We ran CHGNet 0.3.0 (machine-learned potential) on the (001) surface of rock-salt ScN (space group No. 225) (thickness t = 13.6 Å) and found that its E_surf is 0.71 J/m2.
When the (11-20) surface of Zn2SSe (space group R3m) (5.8 Å film) is calculated with RPBE, the E_surf is 0.37 J/m2.